{"formula": "Cu", "sg": "Fm-3m", "case": "B step (close-packed, with a triangular microfacet) on the (111) surface, unreconstructed, one layer high, from the vicinal (221) surface with terraces 7.3 Å wide", "xc": "RPBE on rescaled PBEsol geometries", "remark": "the same calculation in r2SCAN+rVV10 missed its lab check", "E_step per period along the step [meV]": 228, "step energy per unit length [meV/Å]": 87.8}
{"formula": "rearranged form of amorphous SiO2 with F", "case": "one impact of a neutral 5 eV F atom, incident along the normal, aimed at a point 0.1 Å from the highest Si atom, on a line that passes 0.89 Å from F 0.8 Å above the top and 0.10 Å from Si 0.4 Å below the top, slab at 0 K", "xc": "r2SCAN molecular dynamics", "remark": "one trajectory, not a mean; a learned potential made the glass", "maximum depth d_max of F below the topmost host atom (negative above it) [Å]": -0.71, "closest approach d_min of the incident particle to any F atom [Å]": 1.53, "closest approach d_min of the incident particle to any O atom [Å]": 1.88, "closest approach d_min of the incident particle to any Si atom [Å]": 1.49, "maximum E_recoil over all O atoms of the slab [eV]": 0.58, "maximum E_recoil over all Si atoms of the slab [eV]": 0.77}
{"formula": "B-doped wurtzite GaN with B on 8.33% of cation sites", "case": "uniform switching path through layered-hexagonal, (0001) film, ε_biax = +1%, one quasirandom Ga44B4N48 cell", "xc": "DFT-r2SCAN", "remark": "not checked against measurements", "ferroelectric switching energy barrier [meV per formula unit]": 439.4, "energy of the polarization-reversed state with respect to the starting state, for a fixed dopant arrangement [meV per formula unit]": -0.1}
{"formula": "freestanding (201)-oriented antipolar Pbca ZrO2 thin film with a thickness of 8 cation layers", "case": "H2O adsorbed on both surfaces at 3 per 75 Å² each, indexed to lattice parameters 10.1, 5.3 and 5.1 Å", "xc": "r2SCAN+rVV10", "remark": "not checked against measurements", "ECoN in cation layer 1 from the surface (mean of both sides)": 5.9, "ECoN in cation layer 2 from the surface (mean of both sides)": 6.8, "ECoN in cation layer 3 from the surface (mean of both sides)": 6.8, "ECoN in cation layer 4 from the surface (mean of both sides)": 6.8}
{"formula": "intact Si–O bond near the amorphous HfO2/amorphous SiO2 interface", "case": "1.3 Å into the amorphous SiO2 from interface 1, total charge 0, reaction: Si-O + a free H atom → Si• + H-O", "xc": "HISS + transition-state theory with a kT/h prefactor", "remark": "one path at one site in one model; the bonds that change differ from those named; the path may cross electronic states; an end point may not be fully relaxed; more than one step, with one saddle converged; not checked against measurements", "common logarithm of the forward rate coefficient in s⁻¹, with zero-point correction, at 125 °C": -14.5, "common logarithm of the forward rate coefficient in s⁻¹, with zero-point correction, at 400 °C": -3.1}
{"formula": "wurtzite Al0.67Sc0.33N with B on 16.7% of the cation sites", "case": "(0001) film at -1% biaxial strain, one quasi-random Al24Sc16B8N48 cell", "xc": "HSE06 on r2SCAN+rVV10 geometries", "remark": "this method missed its lab check", "calculated bandgap (counting any defect levels) [eV]": 3.4}
{"formula": "NaSnS2", "sg": "R-3m, No. 166", "case": "r2SCAN-relaxed structure", "xc": "r2SCAN + Boltzmann transport with a constant relaxation time", "remark": "this method missed its lab check on Hall coefficients for a constant mean free path; the lattice has imaginary phonons at 295 K in one or more functionals; a component's sign depends on the scattering that is assumed; so anisotropic that a polycrystal's value can lie far from the mean", "ordinary Hall coefficient for B ∥ a and ωcτ ≪ 1 at 295 K (RH < 0 for electrons) [×10⁻¹⁰ m³/C]": -3.30, "ordinary Hall coefficient R0 in the low-field limit (T = 295 K, H ∥ c, negative for electrons) [×10⁻¹⁰ m³/C]": -6.47, "orientation-averaged normal Hall coefficient at 295 K (low field, negative for n-type conduction) [×10⁻¹⁰ m³/C]": -4.35}
{"formula": "CH3Cl on (010)-oriented NiSi with a mixed Ni/Si terminating layer (crystal axes chosen so that b < a < c)", "xc": "detailed balance with unit sticking on r2SCAN+rVV10//rev-vdW-DF2", "remark": "the same calculation in rev-vdW-DF2 missed its lab check on binding energies", "lg(k_des/s⁻¹) at T = 200 °C": 10.6, "lg(k_des/s⁻¹) at T = 300 °C": 11.3, "lg(k_des/s⁻¹) at T = 400 °C": 11.7}
{"formula": "α-Ti", "sg": "P6_3/mmc, No. 194", "case": "Sc_Ti defect", "xc": "RPBE", "remark": "the same calculation in PBEsol missed its lab check", "relaxation volume [Å3]": 5.8, "biaxial strain coefficient of the formation energy, (001) plane, tensile strain positive [meV/%]": -59, "strain derivative of the defect formation energy under uniaxial tension along [100] [meV/%]": -18}
{"formula": "gas-phase reaction Co(dmap)3 + H2O → Co(OH)(dmap)2 + Hdmap", "case": "dmap: 1-dimethylamino-2-propoxo", "xc": "transition-state theory on ωB97M(2)//PBE0-D3(BJ)", "remark": "not checked against measurements; a ground state's spin is unsure; the barrier from the reactants' complex may be much higher", "log10(k_obs/s⁻¹) under pseudo-first-order conditions, 100 Pa co-reactant, 200 °C": -1.7, "log10(k_obs/s⁻¹) under pseudo-first-order conditions, 100 Pa co-reactant, 300 °C": -1.0, "log10(k_obs/s⁻¹) under pseudo-first-order conditions, 100 Pa co-reactant, 400 °C": -0.5}
{"formula": "breakdown of CHNH2 already adsorbed on molybdenum (321) into NH2* and CH*", "xc": "harmonic transition-state theory on RPBE//rev-vdW-DF2", "log10 of the rate constant of the forward reaction in s⁻¹ at 200 °C": 7.4, "log10 of the rate constant of the forward reaction in s⁻¹ at 300 °C": 8.5, "log10 of the rate constant of the forward reaction in s⁻¹ at 400 °C": 9.2, "lg(k_rev/s⁻¹) at 300 °C, site-normalised, unit coverages": -6.0}
{"formula": "acac ligand loss from Al(C2H5)(acac)* to give Al(C2H5)* and acac* on RhAl(110) with Al/Rh termination", "case": "acac: acetylacetonate", "xc": "rev-vdW-DF2", "remark": "the surface itself rearranges; DFT didn't follow the whole path", "dTS(Al-O), breaking bond [Å]": 2.45, "imaginary frequency of the transition state (magnitude, rigid slab) [cm⁻¹]": 12, "net adsorbate charge at the transition state from Bader analysis [e]": -0.76, "ZPVE correction to the forward barrier height [eV]": -0.03}